First-principles data

When Ba2RuPbS6 [P4/mmm] (at 3 GPa) is calculated with mBEEF, the density of states within about 0.2 eV of the Fermi level is 0.365 states/eV per atom and the largest spin moment on one atom is 1.983 μB.
When MoSe$_{4}$Ti [Cmm2] (on the lattice of WMoSe4) is calculated with rev-vdW-DF2, the density of states within about 0.2 eV of the Fermi level is 0.630 states/eV per atom.